With LDA, we obtain for indium orthoarsenate (C2221, orthorhombic) a CBM effective mass of 0.38 m₀.
With MACE-MPA-0 (machine-learned potential), we obtain for Ca2Li2PAs (P-6m2, hexagonal) an elastic stiffness constant C44 of 34.52 GPa, a ν_H of 0.209, a longitudinal sound speed in the polycrystalline material of 5.815 km s⁻¹, a v_t (polycrystal) of 3.526 km s⁻¹ and a Debye characteristic temperature from elastic data of 425.6 K.